| Formula | Space group | Case | Method | Remark | Result |
|---|---|---|---|---|---|
| the reaction 7.17 W(s) + W(CO)6(g) → 0.1277 W17O47(s) + 6 WC(s) | - | - | r2SCAN+rVV10//rev-vdW-DF2 | this method missed its lab check, putting depositions too far uphill | electronic reaction energy ΔE_r -12.88 eV; Δ_rG at 200 °C, p_i = 1 bar for every gas -11.08 eV; Δ_rG at 300 °C, p_i = 1 bar for every gas -10.67 eV; Δ_rG at 400 °C, p_i = 1 bar for every gas -10.25 eV |
| AlN (aluminum nitride) | #186 | Sn substituting for Al at a mixed (a+c) threading dislocation, 1/3⟨11-23⟩(1-100) slip system, dislocation line along [0001], lowest-energy core configuration found, 1 defect per 10.0 Å of dislocation length | r²SCAN | this method missed its lab check in Si; may not be converged with the cell's size | segregation energy to the dislocation with E_F at VBM + 0.9 eV, sign chosen so that positive means attraction 1.09 eV; segregation energy to the dislocation with E_F at VBM + 3.58 eV, sign chosen so that positive means attraction 3.99 eV |
| substrate-free single-layer h-BN | - | one impact of a neutral 15 eV Ar atom, θ = 0°, impact parameters 0.71 Å to the topmost B and 0.73 Å to the topmost N, T = 0 K, depth z positive into the slab from the highest host atom, z < 0 above it | r2SCAN molecular dynamics | one trajectory, not a mean | distance between the projectile and the closest atom at time 95.3 fs 2.84 Å; distance between the projectile and the closest atom at time 122.4 fs 3.91 Å |
| TiN (titanium nitride) | #225 | freestanding [111]-oriented nanowire, 0.63 nm in diameter,, wire stoichiometry Ti12N12, 24 atoms in the 1D unit cell | RPBE on rescaled r2SCAN geometries | - | lowest site magnetic moment (largest moment taken as positive) -0.22 μB; net total of the atom-resolved magnetic moments (24-atom cell) 0.48 μB |
| addition reaction OsO4 + SiH2Cl2 → OsO3(SiH2ClO)Cl in the gas phase | - | - | transition-state theory with Eckart tunneling on PBE0-D3(BJ)//ωB97X-D3(BJ) | not checked against measurements; may be far slower at low pressure | common logarithm of the high-pressure limiting rate coefficient in cm³ molecule⁻¹ s⁻¹ at 100 °C -28.9; common logarithm of the high-pressure limiting rate coefficient in cm³ molecule⁻¹ s⁻¹ at 200 °C -25.8; common logarithm of the high-pressure limiting rate coefficient in cm³ molecule⁻¹ s⁻¹ at 300 °C -23.7; common logarithm of the high-pressure limiting rate coefficient in cm³ molecule⁻¹ s⁻¹ at 400 °C -22.2 |
| bixbyite indium oxide | #206 | Mg–W complex (MgIn–WIn), charge +2, on the In site with 6 O at 2.18 Å and the In site with 6 O at 2.13 to 2.23 Å, atom: Mg with 6 O at 2.04 to 2.51 Å, part of the defect | HSE06 ΔSCF on r2SCAN geometries | such values missed their lab check, which had only other elements; the frozen core may make Mg's shifts 10 to 20% too large | Mg 2p binding energy minus that of magnesium substituting for indium in charge state -1 1.34 eV |
| Al(acetylacetonato)(CH₃)₂ on a (111)-oriented Cu substrate | - | acac: acetylacetonate | optB88-vdW//rev-vdW-DF2 | the same calculation in rev-vdW-DF2 missed its lab check on binding energies | G_ads (harmonic), 10 Pa, 200 °C 0.39 eV; G_ads (harmonic), 10 Pa, 300 °C 0.65 eV; G_ads (harmonic), 10 Pa, 400 °C 0.91 eV |
| α-germanium | - | Ti in an interstitial position (Ti_i), at the measured lattice, charge +1, spin 3/2, about Td symmetry, nucleus: Ge with 4 Ge at 2.43 to 2.45 Å, 5.0 Å from the atom with the most spin, mean of 4 alike | PBEsol on HSE06 geometries | - | atomic spin population (Voronoi partitioning) 0.011 electrons |
| wurtzite gallium nitride | - | Cd–Be complex (Cd_Ga–Be_i), charge +1, atom: N with 1 Be at 1.60 Å, 3 Ga at 1.98 Å and 1 Cd at 2.30 Å, 1.6 Å from the defect | r²SCAN | - | net Bader charge on N in the ground state -1.84 e; change in N Bader charge relative to the perfect crystal -0.23 e |
| interstitial O near the interface of amorphous HfO2 on amorphous InGa3Zn2O8 | - | 0.1 Å into the amorphous HfO2 from interface 2, bonded to 1 In + 2 O at charge +2, bonded to 2 Ga + 1 In + 1 Zn at charge -2 | TASK | one site in one model; the defect moves or rebonds away from this site; the same calculation in HSE06 missed its lab check | effective U for charge state -1 -1.19 eV |
| the reaction CH2N* → HCN* + H* on Al/Cu-terminated η2-CuAl(001) (axes b < c < a) | - | - | rev-vdW-DF2 | not checked against measurements | ΔE of reaction with adsorbates at infinite separation 0.61 eV |
| AlN (wurtzite), Mg content 25% and Ge content 25% of cation sites | - | zero stress, single Al24Mg12Ge12N48 SQS, homogeneous polarization switching via the nonpolar h-BN-like phase | GGA-PBEsol | the same calculation in r2SCAN+rVV10 missed its lab check; real films switch at far lower fields | forward-switching intrinsic E_c, from the steepest gradient of the energy–polarization path 29.8 MV/cm; backward-switching intrinsic E_c, from the steepest gradient of the energy–polarization path 27.2 MV/cm |
| cristobalite-like germanium diselenide | #122 | N in an interstitial position (N_i) | G₀W₀@r2SCAN + r2SCAN+rVV10 relaxation energies | a lower state may be missing; not converged with the cell's size; not checked against measurements | (+1/0) donor level above the valence band 1.00 eV; (0/-1) acceptor level above the valence band 1.56 eV |
| monoclinic zirconia | #14 | substitutional Os on the Zr site (OsZr), charge 0, spin 1, about C1 symmetry, nucleus: Zr with 7 O at 2.06 to 2.33 Å, 3.36 Å from the atom with the most spin | r2SCAN on HSE06 geometries | not checked against measurements | ⁹¹Zr quadrupole coupling constant C_Q -25.8 MHz |
| tetragonal (P4mm) PbZr0.5Ti0.5O3(001) sandwiched between short-circuited Au(001) electrodes | - | 16 cation planes thick, ending in (Zr,Ti)O2 below and PbO above, ordered alloy, fcc Au strained to fit the film, abrupt single-domain model, polarized away from the top interface | LDA on r2SCAN+rVV10 geometries | not checked against measurements; sensitive to the k-mesh | out-of-plane electric field in the film (negative when opposite to the polarization) -4.9 MV/cm |
| aqueous Si-N bond scission in Si(SiH3)3-NHSiH3, a silicon-rich nitride cluster, by the OH⁻ anion | - | 3 extra explicit H2O, [etchant] = 1 M, associative pathway | ωB97M-V/SMD//B3LYP-D4 | this method missed its lab check | G(reactant complex) − G(separated reactants) at 25 °C 29.8 kJ mol⁻¹; relative Gibbs energy of TS1 (Si-O formation, 25 °C, separated reactants taken as zero) 38.4 kJ mol⁻¹; Gibbs free energy of the intermediate (adduct) relative to the separated reactants at 25 °C 17.1 kJ mol⁻¹; ΔG‡ of the second TS (Si–N scission with H transfer, 25 °C) measured from the separated reactants 59.9 kJ mol⁻¹; ΔG_PC relative to isolated reactants (T = 25 °C) -24.0 kJ mol⁻¹ |
| alpha-quartz silica | - | Mg–Mg complex (MgSi–MgSi), charge -1, spin 1/2, about C1 symmetry, nucleus: O with 1 O at 1.32 Å and 1 Si at 1.70 Å, 1.32 Å from the atom with the most spin | PBEsol on HSE06 geometries | - | isotropic hyperfine parameter a for ¹⁷O -12.2 MHz; electron–nuclear dipolar coupling constant T for ¹⁷O (A∥ = A_iso + 2T) -49.8 MHz; e²qQ/h for ¹⁷O -12.8 MHz; atomic spin population (Voronoi partitioning) 0.280 electrons |
| Si–Si cleavage step in silicon wet etching by aqueous HF with H3O⁺ (cluster model SiH(SiH3)(OH)-SiH3) | - | associative mechanism, 3 additional explicit waters, preformed etchant complex at 1 mol/L | ωB97M-V/C-PCM//B3LYP-D4 | this method missed its lab check; the change with temperature is unreliable | log10 of the Eyring rate constant per bond (s⁻¹) at 80 °C and 1 M preassociated etchant -8.2 |
| hydroxylated monoclinic HfO2(-111), with 2.3 terminal OH and 2.3 bridging OH per nm² | - | band of the symmetric Hf-O stretch of OH bonded to two Hf (mixed with the bend of OH bonded to two Hf; Hf-O stretch of OH bonded to two Hf; 2 modes per cell) at the reacting site before the step O-H* + O-HfCl3* → (O)2HfCl2* + HCl (earlier: HfCl4 binds at O-H and loses Cl as HCl), 1.3 nm² cell | r2SCAN+rVV10 | less sure, as it couples to atoms that were held | band composition (share of the assigned motion) 49 % |
| H in place of one W atom 3.1 Å below the W(100) surface | - | H sits at the side of the vacancy, whose formation is included | rev-vdW-DF2 | this method missed its lab check on pure metals | energy to substitute H for W, with H from ½ H2(g) and W returned to W(s) 2.90 eV; seg. energy (ref. like site at depth 4.6 Å, negative favors this site) -0.49 eV |
| gas-phase dissociative electron attachment e⁻ + GeCl2(NEtMe) → GeCl(NEtMe)⁻ + Cl | - | - | CCSD(T)//ωB97X-D3(BJ) | not checked against measurements | thermochemical onset at 0 K 1.39 eV |
| Si(110), with one H on each top Si atom | - | O atom (in HO4Ru; bonded to Ru, and to Si of the surface; O-Ru 1.99 Å, O-surface Si 1.63 Å) of reacted RuO4 (split into HO3Ru (with H from the slab, on Si) and O (on Si)), coverage 0.80 per nm² | r2SCAN ΔSCF on r2SCAN+rVV10 geometries | its lab check passed, but had no case like this; other products may be lower | O 1s core-level binding energy (CLBE, from the surface's pre-adsorption vacuum level, aligned to one measured peak) 533.69 eV |
| Si-Si bond cleavage in SiH(OSiH3)2-SiH3 (a cluster model of the native oxide on silicon) by OH⁻ in aqueous solution | - | 3 extra explicit H2O, [etchant] = 1 M, associative pathway | ωB97M-V/SMD//B3LYP-D4 | this method missed its lab check | ΔG‡(25 °C, largest rise from reactants or any earlier minimum) 35.7 kJ mol⁻¹; decadic logarithm of the Eyring–Polanyi rate per bond in s⁻¹ at 25 °C with etchant at 1 mol dm⁻³ 6.5; log_10 of the per-bond second-order Eyring rate constant (M⁻¹ s⁻¹) at 25 °C in the dilute limit 6.5 |
| molybdenite (molybdenum disulfide) | #194 | substitutional O on the S site (OS), 2H polytype, at the measured lattice, charge 0, C3v symmetry, local vibrational mode: the 3rd highest of 3, mostly of atoms other than the defect's O, in a phonon gap | r²SCAN | - | squared amplitude of the normalized mass-weighted eigenvector on a Mo atom 2.06 Å from the defect O, largest of 3 such values 0.20; fraction of the mode's kinetic energy on a Mo atom 2.06 Å from the defect's O atom (2nd largest fraction among 3 such atoms) 0.19; 3rd largest fractional contribution to the mode kinetic energy among the 3 Mo neighbors 2.06 Å away from the O of the defect 0.16 |
| dissociation of adsorbed CHCF2 into adsorbed CCF2 and H on Ir(100) | - | - | harmonic transition-state theory on optB88-vdW//rev-vdW-DF2 | the same calculation in rev-vdW-DF2 missed its lab check on barriers; the saddle has no imaginary mode on a rigid slab | log10 k_fwd (s⁻¹) at 200 °C 5.7; log10 k_fwd (s⁻¹) at 300 °C 7.0; log10 k_fwd (s⁻¹) at 400 °C 7.9; log10(k_rev/s⁻¹) at 300 °C, per site at unit coverages 4.2 |
| one-electron aqueous reduction converting [WO2Cl(OH)2(H2O)]⁻ into [WOCl(OH)4]²⁻ | - | - | PBE0-D3(BJ)/SMD//B3LYP-D4 with no outer waters and a literature proton hydration energy | the same calculation in ωB97M-V/SMD missed its lab check; the method's mean absolute error on like measurements is 0.38 V | standard half-cell reduction potential versus SHE -1.39 V |
| HfF4(100) with one added HfF4 unit | - | reaction Hf(OCH3)3* + F* + Si(CH3)3(OCH3)(g) → Hf(OCH3)4* + SiF(CH3)3(g) at the added Hf atom (originally bonded to 6 F), 1.52 nm² cell | ωB97M-V//r2SCAN+rVV10 | not checked against measurements | reaction energy of the ligand's uptake -0.24 eV |
| elementary step Si2H6(ads) → SiH3SiH2(ads) + H(ads) on CsCl-structured RuSi(110) terminated by both Ru and Si, at a trimethylenemethane precoverage of 2.1 nm⁻² | - | 0.97 nm² cell, tmm: trimethylenemethane | harmonic transition-state theory on rev-vdW-DF2 | this method missed its lab check on clean surfaces' barriers; an adsorbate has partly split; it may split as it lands | log10 k_fwd (s⁻¹) at 200 °C 8.2; log10 k_fwd (s⁻¹) at 300 °C 9.1; log10 k_fwd (s⁻¹) at 400 °C 9.7 |
| gaseous AlMe(Me-amd) | - | name: (N,N'-dimethylacetamidinato)(methyl)aluminium | G0W0@ωB97X-D3(BJ)//ωB97X-D3(BJ) | not checked against measurements | binding energy of occupied level 19 counted down from the HOMO, degenerate levels counted once 23.4 eV; binding energy of occupied level 20 counted down from the HOMO, degenerate levels counted once 24.1 eV; binding energy of occupied level 21 counted down from the HOMO, degenerate levels counted once 26.9 eV; binding energy of occupied level 22 counted down from the HOMO, degenerate levels counted once 29.6 eV |
| tetragonal Hf0.5Zr0.5O2:Al,Mo (P42/nmc, 12.5% Al and 6.25% Mo relative to all cations) | - | relaxed lattice parameters and positions (zero stress), one Hf13Zr13Al4Mo2O64 SQS, no configurational averaging | LDA | not checked against measurements; the tetragonal cell is distorted, and is tetragonal only on average | orientationally averaged ε_∞ 5.34 |
| the aqueous cleavage of the Si-N bond of Si(OH)3-NH2 (a cluster model of silicon nitride) by HF | - | 2 further explicit waters, etchant at 1 mol/L, associative path | ωB97M-V/SMD//B3LYP-D4 | this method missed its lab check | ΔE_elec of the reactant complex vs. separated reactants -63.9 kJ mol⁻¹; electronic energy of the Si–F bond-forming first transition state with respect to the separated reactants -53.1 kJ mol⁻¹; electronic energy of the intermediate adduct with respect to the isolated reactants -119.4 kJ mol⁻¹; electronic energy of the second saddle point (Si-N breaking) relative to the separated-reactant asymptote -91.6 kJ mol⁻¹; electronic energy of the product complex relative to the isolated reactants -109.3 kJ mol⁻¹ |
| hydroxylated α-Al2O3(0001), with 15.3 bridging OH per nm² | - | band of the bend of OH bonded to two Al and Mo (one mode per cell) at the reacting site before the step O-H* + (O)2MoF4* → (O)3MoF3* + HF (earlier: MoF6 binds at O-H and loses F as HF, then the grafted group loses F as HF to another O-H), 1.4 nm² cell | r2SCAN+rVV10 | less sure, as it couples to atoms that were held | band composition (share of the assigned motion) 61 % |